the (11-20) RbK3Na2As2 surface (P3m1, #156) (5.3 Å thick film) was studied in PBEsol, where its electron affinity equals 2.11 eV.